Relaxed structures from a DFT study of W on Si's site at the C core of the 90° Shockley partial in SiC (F-43m)

They can include metastable forms and reference structures, such as a clean host or a free molecule. Learned potentials proposed many of the starting structures, and made any amorphous part.

The defect in the dipole's cell (C288Si287W, net moment 2 μB), relaxed in r2SCAN:
576
Lattice="15.0888 -15.1411 0.0158 16.9147 15.1411 -0.0209 0 0 12.3218" pbc="T T T"
Si 17.458 -12.285 0.011
C 12.052 -10.414 0.011
Si 13.834 -9.779 0.01
C 8.441 -7.879 0.017
C 13.819 -7.884 0.008
Si 15.602 -7.255 0.008
C 15.631 -5.364 0.01
C 20.926 -5.377 0.007
Si 6.601 -4.693 0.011
Si 17.413 -4.733 0.012
C 22.754 -2.897 0.028
C 27.851 -2.917 0.009
C 6.525 -2.803 0.006
C 17.532 -2.844 0.003
Si 2.876 -2.194 0.011
Si 14.031 -2.198 0.002
C 2.616 -0.308 0.033
C 14.294 -0.315 0.003
Si 0.811 0.322 0.004
Si 6.051 0.361 0.017
C 16.278 2.212 -0.003
C 27.267 2.159 0.006
Si 18.079 2.845 -0.007
Si 29.043 2.83 -0.006
Si 12.825 2.896 -0.001
C 18.154 4.735 0
C 23.548 4.687 0.029
C 12.869 4.762 0.005
Si 25.351 5.334 0.005
Si 9.351 5.371 -0.005
Si 14.631 5.377 0.002
Si 19.95 5.358 0.004
C 9.354 7.217 0.017
C 14.64 7.254 0.005
C 19.967 7.256 0.002
Si 11.114 7.846 0.026
Si 16.403 7.888 -0.001
Si 21.756 7.89 0.006
C 16.368 9.775 -0.004
C 21.732 9.791 -0.004
Si 12.848 10.354 0.015
Si 18.131 10.41 -0.008
C 18.033 12.299 -0.015
Si 14.475 12.908 -0.017
Si 22.706 -4.784 0.065
Si 10.914 0.497 0.137
Si 23.543 2.762 0.067
C 11.114 9.71 0.068
Si 24.526 -2.322 0.173
C 25.059 -0.498 0.609
Si 8.814 0.503 1.166
C 26.593 -0.494 1.317
C 9.409 -2.732 1.448
C 13.052 -12.935 1.547
C 14.737 -10.406 1.549
C 20.031 -10.366 1.53
Si 16.505 -9.771 1.548
C 11.127 -7.886 1.547
C 16.489 -7.884 1.545
C 21.778 -7.881 1.537
Si 12.926 -7.254 1.549
Si 18.26 -7.25 1.544
C 12.96 -5.352 1.549
C 18.286 -5.368 1.545
C 7.549 -5.296 1.547
Si 20.062 -4.751 1.547
Si 9.365 -4.66 1.508
Si 14.763 -4.729 1.549
C 20.147 -2.866 1.54
C 14.874 -2.836 1.548
Si 11.337 -2.153 1.526
Si 16.691 -2.202 1.54
C 22.171 -0.376 1.489
C 16.934 -0.316 1.526
Si 18.759 0.315 1.498
Si 30.175 0.312 1.512
C 3.261 2.23 1.533
C 13.649 2.218 1.54
C 18.959 2.203 1.528
C 8.45 2.317 1.466
Si 15.426 2.85 1.539
Si 20.793 2.811 1.534
Si 4.983 2.904 1.517
Si 10.204 2.938 1.527
C 15.498 4.736 1.541
C 20.845 4.715 1.543
C 26.242 4.668 1.539
C 10.227 4.783 1.543
Si 6.698 5.402 1.508
Si 11.994 5.375 1.546
Si 17.276 5.37 1.54
C 17.293 7.26 1.54
C 22.667 7.255 1.549
Si 13.755 7.871 1.549
Si 19.073 7.894 1.54
C 19.044 9.789 1.535
Si 15.473 10.395 1.539
Si 20.823 10.433 1.535
C 15.375 12.281 1.525
Si 17.112 12.932 1.524
C 16.888 14.822 1.519
Si 14.814 -12.295 1.55
Si 11.13 -9.803 1.552
Si 23.552 -7.298 1.557
Si 7.544 -7.228 1.559
C 23.549 -5.45 1.584
Si 25.301 -4.841 1.632
C 3.826 -2.812 1.555
Si 21.922 -2.266 1.556
Si 26.969 -2.33 1.556
Si 5.611 -2.143 1.568
C 5.337 -0.256 1.613
C 11.757 -0.303 1.588
Si 3.481 0.344 1.564
Si 13.5 0.327 1.558
Si 26.268 2.729 1.553
Si 22.653 5.333 1.568
C 11.998 7.237 1.56
C 13.73 9.748 1.554
C 25.266 -2.996 1.716
C 24.383 2.11 1.657
Si 23.921 0.235 1.871
C 9.092 -0.278 2.893
Si 8.601 -2.104 3.021
C 29.279 -0.336 3.011
Si 21.338 0.275 3.017
Si 27.403 0.265 2.964
Si 7.579 2.947 3.014
C 7.582 4.801 3.042
C 15.715 -12.926 3.089
Si 17.465 -12.285 3.093
C 12.049 -10.421 3.089
C 17.395 -10.401 3.087
Si 13.833 -9.782 3.088
Si 19.15 -9.76 3.081
C 8.44 -7.882 3.096
C 13.821 -7.887 3.086
C 19.131 -7.887 3.083
Si 15.605 -7.256 3.085
Si 20.896 -7.272 3.08
Si 10.234 -7.23 3.084
C 15.64 -5.366 3.084
C 20.901 -5.414 3.084
C 10.253 -5.302 3.071
Si 22.67 -4.845 3.093
Si 12.075 -4.704 3.087
Si 17.426 -4.734 3.083
Si 6.652 -4.635 3.093
C 22.674 -3.017 3.088
C 27.852 -2.905 3.102
C 12.161 -2.806 3.096
C 17.531 -2.846 3.079
C 6.647 -2.668 3.091
Si 2.869 -2.196 3.089
Si 14.02 -2.19 3.09
Si 19.321 -2.22 3.076
C 2.625 -0.306 3.087
C 14.295 -0.308 3.111
C 19.544 -0.331 3.055
Si 0.824 0.324 3.071
Si 10.866 0.342 3.091
Si 16.102 0.325 3.085
C 11.018 2.228 3.06
C 16.285 2.213 3.077
C 21.656 2.162 3.095
C 27.243 2.164 3.065
C 5.823 2.352 3.068
Si 18.085 2.844 3.072
Si 29.032 2.82 3.061
Si 12.792 2.85 3.076
C 12.852 4.73 3.083
C 18.159 4.738 3.078
C 23.545 4.684 3.128
Si 25.351 5.33 3.086
Si 9.348 5.392 3.074
Si 14.622 5.361 3.082
Si 19.956 5.363 3.081
C 9.346 7.245 3.083
C 14.636 7.242 3.085
C 19.977 7.268 3.079
Si 11.115 7.842 3.103
Si 16.402 7.882 3.081
Si 21.771 7.908 3.085
C 11.102 9.695 3.131
C 16.37 9.77 3.077
C 21.763 9.832 3.075
Si 12.837 10.356 3.095
Si 18.131 10.408 3.074
C 18.029 12.297 3.064
Si 14.469 12.916 3.056
Si 6.014 0.501 3.215
Si 23.531 2.76 3.186
Si 24.357 -2.348 3.268
C 23.844 -0.512 3.732
Si 8.107 0.509 4.25
C 22.302 -0.495 4.401
C 26.734 -0.381 4.548
C 8.439 2.318 4.549
C 13.038 -12.938 4.622
Si 14.808 -12.3 4.628
C 14.733 -10.41 4.629
C 20.03 -10.363 4.63
Si 11.148 -9.78 4.629
Si 16.503 -9.774 4.627
C 11.137 -7.873 4.623
C 16.486 -7.887 4.626
C 21.78 -7.879 4.621
Si 18.256 -7.254 4.622
Si 23.552 -7.288 4.632
Si 7.543 -7.23 4.637
Si 12.931 -7.248 4.624
C 12.965 -5.353 4.62
C 18.281 -5.374 4.622
C 23.55 -5.431 4.623
C 7.548 -5.299 4.633
Si 20.055 -4.764 4.619
Si 9.362 -4.663 4.623
Si 14.766 -4.73 4.621
C 20.132 -2.889 4.618
C 3.809 -2.83 4.623
C 14.88 -2.841 4.622
C 9.402 -2.735 4.62
Si 21.903 -2.321 4.606
Si 26.962 -2.274 4.632
Si 16.692 -2.202 4.619
Si 5.576 -2.144 4.628
C 16.937 -0.317 4.619
Si 3.419 0.336 4.646
Si 13.436 0.339 4.648
Si 18.739 0.319 4.6
Si 30.154 0.31 4.57
C 3.254 2.23 4.622
C 13.637 2.22 4.622
C 18.947 2.209 4.615
Si 15.423 2.846 4.617
Si 20.773 2.827 4.618
Si 26.338 2.808 4.637
Si 4.979 2.91 4.62
Si 10.198 2.893 4.596
C 15.495 4.734 4.622
C 20.838 4.726 4.625
C 26.278 4.713 4.622
C 10.223 4.754 4.604
Si 22.646 5.345 4.648
Si 6.7 5.4 4.593
Si 11.988 5.364 4.624
Si 17.276 5.366 4.619
C 11.996 7.229 4.635
C 17.292 7.256 4.62
C 22.664 7.262 4.63
Si 13.755 7.865 4.625
Si 19.071 7.889 4.62
C 13.732 9.739 4.623
C 19.04 9.782 4.614
Si 15.472 10.396 4.614
Si 20.817 10.424 4.614
C 15.374 12.286 4.601
Si 17.113 12.933 4.601
C 16.89 14.825 4.584
Si 25.309 -4.83 4.68
C 25.28 -2.976 4.74
Si 11.294 -2.155 4.652
C 5.164 -0.282 4.682
C 11.576 -0.272 4.695
C 24.556 2.143 4.741
Si 24.988 0.26 4.954
C 7.826 -0.284 5.961
Si 21.508 0.274 6.04
Si 22.704 -4.78 6.143
Si 19.328 -2.215 6.146
Si 8.319 -2.137 6.093
C 19.63 -0.333 6.099
C 29.362 -0.339 6.126
Si 27.568 0.264 6.081
C 21.687 2.169 6.132
C 5.874 2.255 6.144
Si 7.588 2.932 6.101
C 7.58 4.787 6.127
Si 9.351 5.371 6.14
C 9.355 7.216 6.139
C 18.033 12.299 6.146
Si 14.475 12.908 6.142
C 15.708 -12.927 6.171
Si 17.458 -12.285 6.172
C 12.052 -10.415 6.171
C 17.393 -10.397 6.168
Si 13.834 -9.779 6.17
Si 19.147 -9.743 6.163
C 8.441 -7.879 6.177
C 13.818 -7.884 6.167
C 19.135 -7.868 6.164
Si 15.601 -7.255 6.165
Si 20.906 -7.252 6.161
Si 10.239 -7.239 6.164
C 15.631 -5.364 6.161
C 20.925 -5.377 6.163
C 10.269 -5.327 6.151
Si 6.601 -4.693 6.172
Si 12.087 -4.716 6.162
Si 17.412 -4.733 6.155
C 22.751 -2.893 6.177
C 27.852 -2.918 6.166
C 6.525 -2.803 6.167
C 12.193 -2.825 6.162
C 17.531 -2.844 6.158
Si 2.876 -2.194 6.172
Si 14.031 -2.198 6.163
C 2.616 -0.308 6.193
C 14.294 -0.315 6.165
Si 0.811 0.322 6.165
Si 16.092 0.323 6.152
Si 6.051 0.361 6.178
C 16.279 2.212 6.159
C 27.267 2.158 6.166
C 11.073 2.342 6.154
Si 18.08 2.845 6.155
Si 23.542 2.762 6.224
Si 29.042 2.83 6.154
Si 12.825 2.896 6.161
C 18.154 4.735 6.161
C 23.548 4.687 6.189
C 12.87 4.762 6.167
Si 25.35 5.334 6.165
Si 14.631 5.377 6.164
Si 19.95 5.358 6.165
C 14.64 7.254 6.167
C 19.967 7.256 6.163
Si 11.114 7.845 6.174
Si 16.404 7.888 6.161
Si 21.756 7.89 6.168
C 11.112 9.709 6.19
C 16.368 9.775 6.157
C 21.732 9.791 6.157
Si 12.847 10.353 6.158
Si 18.131 10.41 6.154
Si 24.524 -2.324 6.331
Si 10.915 0.497 6.299
C 25.057 -0.499 6.769
Si 8.814 0.504 7.327
C 26.592 -0.494 7.477
C 23.618 -5.488 7.588
C 9.409 -2.732 7.609
C 22.166 -0.356 7.639
C 8.449 2.317 7.627
C 13.05 -12.936 7.707
Si 14.812 -12.297 7.711
C 14.734 -10.408 7.709
C 20.03 -10.369 7.691
Si 11.13 -9.803 7.713
Si 16.501 -9.774 7.708
C 11.127 -7.886 7.708
C 16.482 -7.888 7.705
C 21.776 -7.881 7.698
Si 12.926 -7.254 7.708
Si 18.25 -7.255 7.702
Si 23.563 -7.321 7.686
Si 7.544 -7.228 7.72
C 12.961 -5.353 7.708
C 18.259 -5.371 7.691
C 7.549 -5.295 7.708
Si 9.366 -4.66 7.669
Si 14.765 -4.731 7.706
Si 20.024 -4.746 7.681
C 20.14 -2.863 7.693
C 3.826 -2.812 7.716
C 14.876 -2.838 7.708
Si 26.971 -2.329 7.713
Si 11.337 -2.152 7.688
Si 16.693 -2.204 7.699
Si 21.911 -2.241 7.689
Si 5.611 -2.143 7.729
C 16.936 -0.318 7.687
Si 3.481 0.343 7.724
Si 13.5 0.327 7.72
Si 18.761 0.313 7.658
Si 30.174 0.312 7.672
C 3.26 2.228 7.694
C 13.649 2.218 7.702
C 18.961 2.202 7.688
Si 26.268 2.73 7.713
Si 15.426 2.85 7.702
Si 20.794 2.81 7.693
Si 4.982 2.902 7.677
Si 10.202 2.943 7.686
C 15.497 4.737 7.703
C 20.846 4.714 7.703
C 26.242 4.668 7.7
C 10.222 4.791 7.699
Si 22.654 5.332 7.728
Si 6.697 5.399 7.667
Si 11.991 5.379 7.705
Si 17.276 5.369 7.702
C 11.991 7.242 7.717
C 17.292 7.26 7.702
C 22.667 7.255 7.71
Si 13.751 7.872 7.708
Si 19.072 7.893 7.701
C 13.721 9.749 7.709
C 19.043 9.789 7.697
Si 15.468 10.395 7.698
Si 20.822 10.433 7.696
C 15.374 12.281 7.685
Si 17.111 12.931 7.684
C 16.887 14.821 7.679
Si 25.329 -4.84 7.762
C 5.336 -0.257 7.774
C 11.757 -0.301 7.75
C 24.383 2.113 7.816
C 25.269 -2.997 7.873
Si 23.919 0.241 8.027
C 9.092 -0.277 9.054
Si 27.403 0.266 9.125
C 12.048 -10.422 9.25
C 17.386 -10.412 9.248
Si 13.831 -9.783 9.249
Si 19.139 -9.775 9.242
C 13.818 -7.889 9.247
C 19.106 -7.911 9.244
Si 15.601 -7.258 9.246
Si 20.865 -7.303 9.239
Si 10.235 -7.23 9.245
C 20.744 -5.457 9.244
C 15.636 -5.368 9.245
C 10.255 -5.302 9.232
Si 12.078 -4.704 9.248
Si 17.418 -4.736 9.244
C 22.667 -2.92 9.238
C 17.533 -2.849 9.241
Si 2.868 -2.197 9.25
Si 19.323 -2.221 9.236
Si 8.601 -2.104 9.182
C 2.624 -0.307 9.248
C 19.548 -0.333 9.217
C 29.279 -0.336 9.172
Si 0.822 0.321 9.231
Si 16.104 0.323 9.246
Si 21.34 0.278 9.179
C 11.016 2.234 9.221
C 16.286 2.212 9.239
C 27.242 2.165 9.226
C 5.823 2.351 9.229
Si 18.087 2.842 9.234
Si 29.031 2.819 9.221
Si 7.579 2.946 9.175
Si 12.791 2.853 9.237
C 12.848 4.734 9.245
C 18.16 4.736 9.239
C 7.58 4.801 9.203
Si 25.352 5.331 9.247
Si 9.345 5.396 9.234
Si 14.62 5.362 9.243
Si 19.957 5.361 9.243
C 14.631 7.244 9.246
C 9.341 7.252 9.243
C 19.978 7.267 9.241
Si 16.398 7.883 9.241
Si 21.772 7.908 9.246
C 16.364 9.77 9.238
C 21.763 9.831 9.236
Si 18.127 10.407 9.235
C 18.027 12.296 9.225
Si 14.468 12.917 9.217
C 15.711 -12.93 9.25
Si 17.46 -12.292 9.253
C 8.441 -7.882 9.257
W 22.662 -4.903 9.259
Si 6.652 -4.636 9.254
C 27.851 -2.903 9.264
C 12.163 -2.806 9.257
C 6.646 -2.668 9.253
Si 14.022 -2.192 9.251
C 14.297 -0.309 9.272
Si 10.865 0.345 9.252
C 21.658 2.164 9.256
Si 23.533 2.762 9.347
C 23.546 4.685 9.29
Si 11.11 7.848 9.263
C 11.095 9.701 9.291
Si 12.834 10.358 9.256
Si 24.374 -2.327 9.428
Si 6.014 0.5 9.376
C 23.85 -0.493 9.895
Si 8.107 0.51 10.412
C 22.305 -0.479 10.574
C 26.736 -0.378 10.71
Si 30.154 0.309 10.732
C 8.439 2.319 10.71
C 16.89 14.824 10.746
C 13.036 -12.939 10.784
Si 14.806 -12.302 10.789
C 14.731 -10.412 10.79
C 20.028 -10.366 10.791
Si 11.148 -9.78 10.791
Si 16.499 -9.777 10.789
C 11.138 -7.872 10.784
C 16.479 -7.891 10.788
C 21.778 -7.878 10.781
Si 18.247 -7.259 10.787
Si 23.565 -7.312 10.823
Si 7.543 -7.23 10.798
Si 12.932 -7.249 10.786
C 12.967 -5.353 10.783
C 18.253 -5.378 10.798
C 7.549 -5.299 10.794
Si 20.017 -4.761 10.805
Si 9.363 -4.662 10.784
Si 14.768 -4.731 10.786
C 20.129 -2.888 10.785
C 3.808 -2.831 10.784
C 14.883 -2.842 10.785
C 9.402 -2.734 10.78
Si 21.899 -2.306 10.79
Si 26.965 -2.271 10.795
Si 11.295 -2.155 10.812
Si 16.696 -2.205 10.782
Si 5.576 -2.144 10.789
C 5.164 -0.282 10.843
C 16.939 -0.319 10.781
Si 3.419 0.335 10.807
Si 13.436 0.339 10.808
Si 18.742 0.317 10.763
C 3.253 2.228 10.783
C 13.637 2.22 10.781
C 18.949 2.207 10.777
Si 15.423 2.847 10.777
Si 20.775 2.825 10.782
Si 26.34 2.811 10.799
Si 4.978 2.908 10.781
Si 10.195 2.898 10.759
C 15.494 4.734 10.782
C 20.839 4.724 10.788
C 26.279 4.714 10.783
C 10.218 4.763 10.77
Si 22.647 5.344 10.81
Si 6.699 5.398 10.755
Si 11.985 5.369 10.787
Si 17.275 5.366 10.779
C 11.989 7.235 10.8
C 17.291 7.256 10.78
C 22.664 7.262 10.791
Si 13.751 7.866 10.788
Si 19.071 7.888 10.78
C 13.723 9.741 10.79
C 19.039 9.781 10.774
Si 15.468 10.396 10.777
Si 20.816 10.423 10.775
C 15.372 12.286 10.763
Si 17.112 12.932 10.763
C 23.623 -5.473 10.942
Si 25.339 -4.828 10.873
C 25.281 -2.973 10.904
C 11.576 -0.271 10.855
C 24.558 2.149 10.905
Si 24.994 0.268 11.12
C 7.826 -0.284 12.122
Si 21.512 0.272 12.213
Si 27.57 0.264 12.244
C 15.708 -12.927 12.332
C 17.394 -10.397 12.329
Si 19.147 -9.743 12.324
C 19.136 -7.868 12.324
Si 20.907 -7.252 12.323
Si 10.239 -7.239 12.326
C 10.269 -5.328 12.312
Si 12.087 -4.716 12.323
C 12.193 -2.825 12.322
Si 19.33 -2.215 12.317
Si 8.319 -2.138 12.254
C 19.633 -0.333 12.265
C 29.363 -0.339 12.288
Si 16.092 0.323 12.312
C 21.688 2.167 12.301
C 5.874 2.255 12.306
C 11.072 2.342 12.314
Si 7.588 2.932 12.263
C 7.58 4.788 12.289
